* Ni2CuIn5 in Imm2, at 16 GPa: r2SCAN+rVV10 DOS near EF (about ±0.2 eV) 0.321 states/eV per atom